Within r²SCAN+U, Cu16MgCd7O32 [I-4] is found to have a shear modulus G of 57 GPa and an elastic modulus (E) of 152 GPa.